{"compound": "Mg3ZnS4", "space_group": "C2/m", "system": "+2.4% biaxial strain in the (010) plane", "method": "DFT-LDA", "mh* (harmonic average over directions) [m0]": 0.663}
{"compound": "monoclinic CuGaI4", "space_group": "P2/m", "method": "r2SCAN+D3(BJ)", "⟨dNN⟩ (I site, 3-fold coordination) [Å]": 2.816}
{"compound": "rhombohedral HgZnSSe", "space_group": "R3m", "system": "at a pressure of 1 GPa", "method": "SevenNet-l3i5+D3(BJ) (machine-learned potential)", "V/N [Å³/atom]": 23.7}
{"compound": "monoclinic FeNiP2Br2", "space_group": "Pm", "method": "PET-OMat-S (machine-learned potential)", "E_form [eV per atom]": -0.21}
{"compound": "tetragonal WSO6", "space_group": "P4/mmm", "method": "MACE-MPA-0 (machine-learned potential)", "V/N [Å³/atom]": 11.8}
{"compound": "hexagonal FeTe", "space_group": "P63/mmc", "method": "HSE", "magnetic moment [μB/atom]": 1.36}
{"compound": "orthorhombic GeSiCSn", "space_group": "Pmm2", "system": "at a pressure of 8 GPa", "method": "GGA-PBE", "lattice parameter a [Å]": 3.187, "lattice parameter b [Å]": 3.921, "length of lattice vector c [Å]": 5.459, "ρ [g/cm3]": 5.633, "avg. NN distance rNN [Å]": 2.083, "shortest bond length from Ge to its first coordination sphere [Å]": 2.354}
{"compound": "orthorhombic MgHf2Ti", "space_group": "Pmm2", "method": "GGA-PBE", "computed electronic band gap [eV]": 0.00}